Calculated properties

We ran r2SCAN+rVV10 on a free-standing (001) film of 5 cation layers cut from tetragonal (P42/nmc) ZrO2 (indexed on a 3.6 × 3.6 × 5.2 Å cell, bare) (remark: not checked against measurements; it may have no barrier to the lower form; only metastable) and found that its γ_surf (mean of both faces) is 1.64 J/m^2, its E − E(bulk monoclinic P21/c) is 590.3 meV per cation, its excess energy over the most stable geometry identified for the same slab is 4 meV per cation and its size of the vacuum-level shift from one face to the other is 0.01 eV. We ran hybrid DFT (HSE06) on the Mo_Zn defect in zinc(II) oxide (charge +2, spin 1, about C3v symmetry, nucleus: Zn with 4 O at 1.92 to 2.13 Å, 3.05 Å from the atom with the most spin, mean of 3 alike) (remark: the isotropic part lacks core polarization) and found that its smallest-magnitude principal value of the ⁶⁷Zn hyperfine tensor is 9.44 MHz, its zinc-67 hyperfine interaction along the principal axis of intermediate coupling strength is 9.60 MHz and its principal component of A(⁶⁷Zn) with the largest absolute value is 10.2 MHz. When the reaction Si-O + H2 → Si-H + H-O of one molecule with one Si-O bond in amorphous phase of Zn2SiO4 (at one 1.6 Å bond of the attacked SiO4 unit, selected for low transition-state energy, the leaving O bridging 1 Si and 1 Zn at an angle of 109°) is calculated with transition-state theory on r2SCAN+rVV10 (remark: not checked against measurements; a learned potential made the glass; reducing the cations instead may be far more favourable; the highest of 2 saddles; includes the molecule's move from another atom, where it may react more easily; rough, as the saddle's unstable mode wasn't resolved; a higher saddle may lie on the way; no tunnelling or back reaction), the lg A at 25 °C (prefactor A in s⁻¹, incl. ZPVE contribution) is 12.6, the lg A at 400 °C (prefactor A in s⁻¹, incl. ZPVE contribution) is 12.5 and the lg A at 900 °C (prefactor A in s⁻¹, incl. ZPVE contribution) is 12.4. When iPrOH adsorbed on bare bixbyite In2O3(111) (non-dissociative adsorption, θ = 0.56 nm⁻²) is calculated with r2SCAN+rVV10, the sum of the net atomic Bader charges over the adsorbate is 0.02 e and the adsorption-induced change in vacuum level, ΔE_vac is -0.46 eV. When interstitial B at the Σ5 (310)[001] symmetric tilt grain boundary in CsCl-type NiAl (one B atom per 0.52 nm² of boundary, pulled along its normal at 0 K with the lateral lattice held, 112-site bicrystal 5.7 Å across at its narrowest with boundaries 13 Å apart, strain counted from the clean bicrystal's length, tension positive) is calculated with RPBE, the normal stress σ_n (ε = 18%) is 19.3 GPa. When an O atom (neighbours Ga at 1.87 Å (which has 3 O), In at 2.04 Å (5 O), In at 2.27 Å (5 O), Zn at 2.31 Å (4 O); 2.82 Å from the defect) at an O vacancy holding one H (charge 0; as H on metal; the missing O was bonded to 3 In and 1 Zn; nearest metals Zn at 1.8 Å, In at 2.2 Å, In at 2.4 Å, In at 2.6 Å and Zn at 3.0 Å) in InGaZnO4 (amorphous) is calculated with HSE06 on r2SCAN geometries (remark: not checked against measurements; a learned potential made the glass; it may ionize in a larger cell; this form is never the stable one in HSE06), the ¹⁷O a_iso is -85.0 MHz, the smallest-magnitude ¹⁷O A-tensor principal component is -71.0 MHz, the ¹⁷O hyperfine coupling A_yy (intermediate-magnitude principal value) is -72.0 MHz and the ¹⁷O HFC tensor principal value of greatest magnitude is -112 MHz. When an O atom (bonded to 1 In and 3 Zn; 3.13 Å from the defect) at an O vacancy (charge 0; the missing O was bonded to 3 In and 1 Zn; nearest metals Zn at 1.9 Å, In at 1.9 Å, In at 2.1 Å, In at 2.3 Å and Ga at 3.3 Å) in In-Ga-Zn oxide (amorphous, 2:1:3 metal atomic ratio) is calculated with DFT (r2SCAN) (remark: not checked against measurements; a learned potential made the glass; with the core hole its sign may differ), the initial-state O 1s core-level shift (CLS) from the mean O binding energy in the defect-free film is -0.07 eV and the initial-state oxygen 1s core-electron binding energy minus that of the same atom without the defect is 0.09 eV. We ran transition-state theory with Eckart tunneling on PW6B95-D3(BJ)//ωB97X-D3(BJ) on the gas-phase formation of HfClF3 and BCl2F from HfF4 and BCl3 via ligand exchange (remark: not checked against measurements; overstated, as the saddle lies below the reactants) and found that its log10(k_∞/cm³ molecule⁻¹ s⁻¹) at 100 °C is -12.6, its log10(k_∞/cm³ molecule⁻¹ s⁻¹) at 200 °C is -12.8, its log10(k_∞/cm³ molecule⁻¹ s⁻¹) at 300 °C is -12.9 and its log10(k_∞/cm³ molecule⁻¹ s⁻¹) at 400 °C is -13.0. When one Sc atom replacing one Si atom 2.5 Å under the Si-terminated (112) face of WSi2 in its tetragonal form is calculated with rev-vdW-DF2, the height of Sc relative to the top atomic plane of the clean surface is -2.45 angstrom, the Sc off-centering distance is 0.14 angstrom, the shortest Sc–Si distance is 2.62 angstrom, the shortest Sc–W distance is 2.70 angstrom, the net charge on scandium (Bader partitioning) is 1.26 e and the greatest distance moved by a host atom is 0.54 angstrom. We ran r2SCAN+rVV10 on substitutional CH at the Se site in a freestanding GaSe monolayer (remark: a lower bound, as the guest's own compounds aren't counted; not checked against measurements) and found that its formation energy of the neutral defect under Ga-rich conditions, with C from graphite and H from H2 gas is 1.68 eV and its formation energy of the neutral defect under Se-rich conditions, with C from graphite and H from H2 gas is 2.94 eV. When gaseous RuBr2 (name: ruthenium dibromide) is calculated with G0W0@ωB97X-D3(BJ)//ωB97X-D3(BJ) (remark: not checked against measurements), the ionisation energy of occupied level 1, counted from the highest, degenerate levels grouped is 9.9 eV, the ionisation energy of occupied level 2, counted from the highest, degenerate levels grouped is 10.0 eV, the ionisation energy of occupied level 3, counted from the highest, degenerate levels grouped is 10.3 eV, the ionisation energy of occupied level 4, counted from the highest, degenerate levels grouped is 10.6 eV, the ionisation energy of occupied level 5, counted from the highest, degenerate levels grouped is 11.2 eV and the ionisation energy of occupied level 6, counted from the highest, degenerate levels grouped is 11.2 eV. When Pt on Ge's site in diamond-cubic Ge (space group Fd-3m) (at the measured lattice, charge +1, spin 1/2, about C3v symmetry, nucleus: Ge with 1 Pt at 2.41 Å and 3 Ge at 2.44 to 2.48 Å, 2.41 Å from the atom with the most spin, mean of 3 alike) is calculated with hybrid DFT (HSE06) (remark: sensitive to the k-mesh; rough, as it's sensitive to the k-mesh; the isotropic part lacks core polarization), the ⁷³Ge A-tensor principal component with the smallest absolute value is -2.84 MHz, the intermediate-magnitude principal value of the ⁷³Ge hyperfine tensor is -3.48 MHz and the largest-magnitude principal value of the ⁷³Ge hyperfine tensor is -7.61 MHz. When the reaction Si-O + NH3 → Si-NH2 + H-O of one molecule with one Si-O bond in amorphous phase of Y2Si2O7 (average of 3 typical bonds) is calculated with PBE0-D3(BJ) on r2SCAN+rVV10 geometries (remark: the same calculation in r2SCAN+rVV10 missed its lab check on reaction energies; a learned potential made the glass; the search is unsure in glasses with a metal; at some sites it includes a lasting rearrangement of the glass), the reaction energy relative to the gas-phase molecule and the pristine glass (negative = exothermic) is 1.13 eV. When the Cr_Al defect in cubic AlSc (space group Pm-3m) is calculated with RPBE on r2SCAN geometries (remark: not checked against measurements), the dissolution energy of Cr with elemental bulk Cr and Al as reference states is 1.00 eV. When Si–Ge bond oxidation by peracetic acid in water (Si(GeH3)(SiH3)(OH)–GeH3 cluster model of SiGe) (microsolvated by 3 additional H2O, c(etchant) = 1 mol/L, oxidation in multiple steps) is calculated with PBE0-D3(BJ)/SMD//B3LYP-D4 (remark: this method missed its lab check; the change with temperature is unreliable; ωB97M-V's barriers for Ge and SiGe are far above those from measured etch rates), the per-bond log10 TST rate (rate in s⁻¹) for 1 M etchant at T = 80 °C is -0.4. When a surface Ti atom (bonded to H and 8 Si, and to C of the adsorbate; level with the adsorbate-free surface's top heavy atom; one of 2 alike) beside intact adsorbed Ti(OiPr)4 on clean C54 TiSi2(001) surface (coverage 0.64 × 10¹⁴ cm⁻²) is calculated with r2SCAN+rVV10 (remark: the thin slab distorts; the surface is metastable, as it has a lower form), the interatomic distance between bonded Ti and H atoms is 2.15 angstrom, the shortest Ti–Si bond is 2.55 angstrom, the maximum Ti–Si bond length is 2.86 angstrom and the bond length between surface Ti and adsorbate C is 2.73 angstrom. When Sn on Hf's site next to Ta on Hf's site in monoclinic HfO2 (space group P21/c) (net spin 1 μB at charge -2 and 2 μB at charge -3) is calculated with DFT (r2SCAN) (remark: the pair isn't bound at some charges; one charge would lose its carrier to a band), the configuration-coordinate difference ΔQ between the q = -2 and q = -3 equilibrium geometries is 1.68 amu^½ Å and the ΔR_max between charge states -2 and -3 is 0.09 angstrom. We ran DFT (r2SCAN) on the Zn_i defect in cubic yttrium(III) oxide (lowest-energy structure on the migration pathway) (remark: not checked against measurements) and found that its ΔV_rel (q = +2, E_F = E_V) is 10.5 Å3 and its relaxation volume in charge state +2 with the Fermi level at the conduction band minimum is 19.2 Å3. When [Ti(H2PO4)2(OH)3(H2O)]- in aqueous media (octahedral, singlet, ligand bound by 2 phosphoryl O, protonated at phosphoryl O ×4; ligand, in any protonation state: phosphate) is calculated with ωB97M-V/SMD//B3LYP-D4 with no outer waters, the IAO charge on Ti is 1.49 e, the mean q_IAO per H2PO4 ligand is -0.72 e, the average intrinsic atomic orbital (IAO) charge per OH ligand is -0.38 e, the OH2 ligand group charge from intrinsic atomic orbital analysis is 0.08 e and the max q_IAO(H) is 0.436 e. We ran HSE06 on r2SCAN geometries on 3C-SiC (F-43m) with Tl on 6.25% of the Si sites (3.0×10²¹ cm⁻³) (periodic array of neutral dopants, at the undoped r2SCAN lattice, no spin-orbit coupling) (remark: not checked against measurements; its carriers are neither clearly free nor bound; the valence band edge is ill-defined) and found that its calculated mean in-gap impurity-band position ⟨E_IB⟩ − E_VBM is 0.21 eV, its calculated lower edge of the in-gap impurity band relative to the VBM is -0.04 eV, its calculated E_top − E_VBM for the impurity band in the gap is 0.43 eV, its electron occupancy of the impurity band in the bandgap is 58 %, its degree of localisation on Tl of the impurity band in the gap is 14 % and its fraction of the in-gap impurity band localized on the nearest neighbors of Tl is 35 %. When an O atom (bonded to 4 Zn; 2.93 Å from the defect) at an O vacancy holding one H (charge +1; as H on metal; the missing O was bonded to 4 Zn; nearest metals Zn at 1.9 Å, Zn at 2.0 Å, Zn at 2.1 Å, Zn at 2.1 Å and Zn at 3.5 Å) in In-Zn-O in the amorphous phase (In:Zn at. ratio 1:5) is calculated with HSE06 on r2SCAN geometries (remark: such values missed their lab check; a learned potential made the glass), the ¹⁷O quadrupole coupling constant (C_Q) is 1.25 MHz. When gaseous CrI2 (name: chromium diiodide) is calculated with binary-encounter-Bethe (BEB) theory on G0W0 levels//ωB97X-D3(BJ) (remark: not checked against measurements), the maximum of the total ionization cross section σ_ion(E) for electron collisions is 14.6 Å² and the electron energy E_max at peak ionization cross section is 58 eV. We ran ωB97X-D3(BJ) on the gas-phase TS for protolytic formation of Pt(CH2CHCH2)Br from Pt(CH2CHCH2)2 and HBr with release of CH3CHCH2 (singlet reaction channel) and found that its imaginary-mode wavenumber (magnitude) is 1075 cm-1, its internuclear distance R(Pt–H) of the additional bond between the two reactant fragments is 1.93 angstrom, its MBO of the extra Pt–H bond between the two reactants is 0.20 and its Σq_Hirshfeld (atoms of reactant 1) is 0.45 e. We ran hybrid DFT (HSE06) on the Zn_Ti defect in anatase (titania) (M_tot = 1 μ_B at q = -1, M_tot = 0 μ_B at q = -2) (remark: one charge is never the lowest (negative U); such energies were too low in their lab check) and found that its classical (Franck-Condon) emission energy for radiative electron capture at charge -1 is 1.08 eV.